First-principles data

* monoclinic GeAs2S2Te2 (No. 8), 6 GPa: GGA-PBEsol largest As–ligand distance in the first coordination shell 2.942 Å, volumetric change -15.52 %